First-principles data

We ran r2SCAN on an O vacancy in the near-interface region of crystalline monoclinic HfO2(001) on amorphous SiO2 (5.9 Å into the monoclinic HfO2 from interface 1) (remark: one site in one model; one charge is only metastable; the same calculation in HSE06 missed its lab check) and found that its -1/-2 transition energy with respect to the valence-band top of monoclinic HfO2 is 4.73 eV. When an O atom (bonded to 1 B at 1.35 Å, 1 Zr at 1.97 Å and 1 Ti at 2.13 Å; bonded to the added B; 1.7 Å into the monoclinic ZrO2(010) from the electrode's outer plane) at interstitial B (1.2 Å outside the electrode's outer plane) in a stack of m-ZrO2(010) with TiN(001) top and bottom electrodes and 5.5 additional O atoms per nm² is calculated with r2SCAN (remark: one small model of the interface; includes a wider rearrangement of the stack), the Bader atomic charge QB(O) in the electronic ground state is -1.49 e and the increase in electron population on the core-hole atom from states within about 1 eV of the Fermi energy is 0.00. When the band of the rock of CH3 bonded to C (mixed with the twist of CH2 bonded to C and Zn; the highest in wavenumber of 5 such; one mode per cell) at the reacting site after the step ZnEt2 → ZnEt* + Et* on clean (110) surface of molybdenum (1.1 nm² cell) is calculated with PBEsol (remark: not checked against measurements; the product may have lower forms), the IR intensity per cell from the dynamic dipole normal to the surface is 0.0 km/mol. We ran ωB97M-V/SMD//B3LYP-D4 on cleavage of Hf–O in Hf(OH)3–OTi(OH)3 by HF2⁻ (aq.), doped or mixed HfO2 cluster model (3 further explicit waters, etchant at 1 mol/L, a path on which the metal first binds the new group) (remark: this method missed its lab check; includes the metal's uptake of water; the metal may hold too few waters; forms with a further bridge, which can be much lower, were left out) and found that its ΔEel(separated reactants → reactant complex) is -155.0 kJ mol⁻¹, its relative electronic energy of TS2 (Hf–F bond forming, separated reactants = 0) is -164.2 kJ mol⁻¹ and its TS3 electronic energy relative to the sum of the isolated reactant energies (2-fold H transfer) is -166.5 kJ mol⁻¹. We ran HSE06 on Ge on Si's site next to interstitial Na in α-quartz SiO2 (P3221) (charge 0, spin 1/2, about C1 symmetry, nucleus: O with 2 Si at 1.61 Å, 3.63 Å from the atom with the most spin) (remark: this charge is never the stable one) and found that its smallest-magnitude principal value of the ¹⁷O hyperfine tensor is -6.18 MHz, its ¹⁷O principal hyperfine coupling constant (middle by magnitude) is -6.23 MHz, its ¹⁷O principal hyperfine coupling constant (largest in magnitude) is -8.99 MHz and its core-polarization contribution to the ¹⁷O isotropic hyperfine coupling constant is 0.46 MHz. We ran binary-encounter-Bethe (BEB) theory on G0W0 levels//ωB97X-D3(BJ) on gaseous SnF2(NH2)2 (name: diamidodifluorotin) (remark: not checked against measurements) and found that its total electron impact ionisation cross-section at 100 eV is 10.7 Å², its total electron impact ionisation cross-section at 200 eV is 9.08 Å², its total electron impact ionisation cross-section at 500 eV is 5.62 Å² and its total electron impact ionisation cross-section at 1000 eV is 3.48 Å². When the Ga_Hf–Ga_Hf complex in ordered Hf0.5Zr0.5O2 (Pc, #7) (polar orthorhombic phase, Hf and Zr in alternate (001) planes, charge -2) is calculated with r2SCAN, the Bader charge of one O atom 1.1 Å from the defect center is -1.31 e, the Bader charge of one O atom 1.6 Å from the defect center is -1.28 e, the O Bader charge (mean of 2 atoms, 2.5 Å from defect centre) is -1.33 e, the Bader charge of one O atom 2.8 Å from the defect center is -1.32 e, the O Bader charge (mean of 3 atoms, 2.9 Å from defect centre) is -1.33 e and the Bader charge of one O atom 3.3 Å from the defect center is -1.32 e. We ran rev-vdW-DF2 on CH3CH(CH3)CH(CH3)CH3* on Al/Ru-terminated RuAl(110) (remark: this method missed its lab check on binding energies) and found that its harmonic-oscillator adsorption free energy at 10 Pa, 200 °C is 0.42 eV, its harmonic-oscillator adsorption free energy at 10 Pa, 300 °C is 0.67 eV and its harmonic-oscillator adsorption free energy at 10 Pa, 400 °C is 0.92 eV. When the gas-phase ion-pair formation e⁻ + Ru(CO)4(py) → Ru(CO)3(py)⁻ + CO⁺ + e⁻ (py: pyridine) is calculated with PBE0-D3(BJ)//ωB97X-D3(BJ) (remark: not checked against measurements), the 0 K thermochemical limit for the reaction is 14.11 eV. We ran binary-encounter-Bethe (BEB) theory on G0W0 levels//ωB97X-D3(BJ) on gaseous GaH2(NEt2) (name: (diethylamido)dihydridogallium) (remark: not checked against measurements) and found that its total electron impact ionisation cross-section at 70 eV is 18.2 Å², its total electron impact ionisation cross-section at 100 eV is 17.7 Å², its total electron impact ionisation cross-section at 200 eV is 14.2 Å², its total electron impact ionisation cross-section at 500 eV is 8.54 Å² and its total electron impact ionisation cross-section at 1000 eV is 5.27 Å². We ran RPBE-D3//r2SCAN+rVV10 on ZrCl4 on mono-Br-terminated Si(100)-(2×1), both dimer atoms carrying one Br each (coverage 0.85 per nm², intact) (remark: not checked against measurements) and found that its binding energy to the surface (negative if bound) is -0.32 eV. We ran r2SCAN ΔSCF on r2SCAN+rVV10 geometries on an N atom (bonded to 2 C and Si, and to Cu of the surface) of intact adsorbed SiMe3(NMe2) on bare Cu(100) (coverage 0.99 per nm²) (remark: not checked against measurements) and found that its N 1s BE shift (initial-state only, adsorbate-free surface WF added, vs. N bound to 2 C and Si in TMSDMA gas) is 2.40 eV. We ran r2SCAN on boron interstitial in amorphous Ru37Ta37N26 (relaxed from the largest voids, mean over sites) (remark: not checked against measurements; a learned potential made the glass) and found that its formation energy in the B-rich limit (bulk B reference) is 0.20 eV. When a Ta atom (bonded to 5 Cl, and to O of the surface) of intact adsorbed TaCl5 on bare MgO(100) (coverage 0.71 per nm²) is calculated with PBEsol ΔSCF on r2SCAN+rVV10 geometries (remark: its lab check passed, but had no case like this; its calibration, in a metal, may not carry over; a bond of the surface opens; less sure, as electrons probably drifted into a level that the hole pulls down; less sure for a transition metal in a compound), the EB(Ta 4f7/2) (adsorbate-free surface E_vac = 0, calibrated to one experimental line) is 30.64 eV. When InP (F-43m) at a substitutional Sb doping level of 6.1×10²⁰ cm⁻³ (P-site dopant fraction x = 3.12%) (periodic array of neutral dopants, at the undoped r2SCAN+rVV10 lattice, no spin-orbit coupling) is calculated with TASK on r2SCAN geometries (remark: the same calculation in HSE06 missed its lab check), the calculated Eg(doped) − Eg(undoped), taken between host-like band edges is -0.053 eV. We ran r2SCAN on an O atom (neighbours Ga at 1.98 Å (which has 5 O), In at 2.11 Å (5 O), In at 2.20 Å (6 O), In at 2.32 Å (6 O)) in In-Ga-Zn oxide (amorphous, 2:1:1 metal atomic ratio) (defect-free, quenched sample 8) (remark: not checked against measurements; a learned potential made the glass) and found that its initial-state O 1s core-level shift (CLS) from the mean O binding energy in the defect-free film is 0.13 eV.